| Crystal | Symmetry | Case | Functional | Density of states within about 0.4 eV of the Fermi level [states/eV per atom] |
|---|---|---|---|---|
| tetragonal iridium oxide | P4<sub>2</sub>/mnm | neutral iridium vacancy, 24-atom cell | MS2 | 0.516 |